Simulation summary

1. La3Fe2RuCo6 in C2/m: AM05 net magnetic moment 0.80 μB per atom
2. GdIr2Si2 in I4/mmm: rev-vdW-DF2+U+SOC net magnetic moment 0.00 μB per atom
3. EuZn3In in I4mm: PBEsol+SOC net magnetic moment 1.38 μB per atom
4. RuNO2F6 in Cmmm: rVV10 net magnetic moment 0.30 μB per atom
5. CdMnP in P4/nmm: WC net magnetic moment 1.06 μB per atom
6. FeRuIr6 in Cmmm: AM05 (remark: not the ground state) net magnetic moment 0.31 μB per atom
7. Zr2CrZn3 in R-3m: optB86b-vdW net magnetic moment 0.00 μB per atom
8. Cu4MnSe4 in I-42m, at 16 GPa: hybrid DFT (HSE06) net magnetic moment 0.37 μB per atom
9. Mn5Fe3N2 in I4/mmm: DFT (r2SCAN) net magnetic moment 2.52 μB per atom
10. RuNi4 in R-3m: r²SCAN+rVV10 (remark: doubtful) net magnetic moment 0.64 μB per atom
11. L12 MnNi3 in Pm-3m: r²SCAN+SOC net magnetic moment 1.38 μB per atom [measured: saturation moment per atom 1.1 μB (Cu3Au type, 0 K, ordered state)]
12. Ba2MnO3 in Immm: DFT (LDA) net magnetic moment 0.57 μB per atom